First-principles data

According to r2SCAN+rVV10, NiBiSe in P213 has a theoretical band gap of 0.00 eV. According to HSE06 hybrid DFT, a (010) slab of Cs2BaSn2S4 in C2/m (4.1 Å thin film) has a theoretical band gap of 1.97 eV. At the PBEsol+D3 level, a (11-20) slab of InAl3P2Sb2 in R3m (4.2 Å thin film) shows a theoretical band gap of 1.78 eV. According to HSE06 hybrid DFT, a (110) slab of HfZrTi2N4 in P4mm (8.8 Å thin film) has a theoretical band gap of 0.00 eV. At the r2SCAN meta-GGA level, a (110) slab of WPtNi in I4mm (5.8 Å thin film) shows a theoretical band gap of 0.00 eV. At the GGA-PBEsol level, Mg2NiPdO6 in R3 shows a theoretical band gap of 1.07 eV. At the r2SCAN meta-GGA level, a (10-10) slab of IrCo2NiGa4 in R-3m (4.7 Å thin film) shows a theoretical band gap of 0.00 eV. At the HSE03 level, the (110) surface of RhSn4 in I41/acd (8.9 Å film) shows a theoretical band gap of 0.00 eV. At the r2SCAN meta-GGA level, a (0001) slab of VSn2 in P6_222 (9.7 Å thin film) shows a theoretical band gap of 0.00 eV. According to AM05, a (110) slab of CaZnP in C2/m (11.2 Å thin film) has a theoretical band gap of 0.00 eV. At the GGA-PBEsol level, NbRu2In in Fm-3m shows a theoretical band gap of 0.00 eV. According to HSE06 hybrid DFT, a (100) slab of CaMg2Cu4 in I4/mmm (13.1 Å thin film) has a theoretical band gap of 0.00 eV. At the r2SCAN+D3(BJ) level, a (100) slab of Rh5Ge2Si in Pbam (13.4 Å thin film) shows a theoretical band gap of 0.00 eV. According to r2SCAN meta-GGA, a (100) slab of LaRhGeO in P4/nmm (4.1 Å thin film) has a theoretical band gap of 0.00 eV. According to HSE06 hybrid DFT, a (110) slab of Na2LiCoH6 in Fm-3m (4.9 Å thin film) has a theoretical band gap of 4.28 eV. At the HSE06 hybrid DFT level, the (11-20) surface of BaThSb2 in R-3m (4.6 Å film) shows a theoretical band gap of 1.55 eV.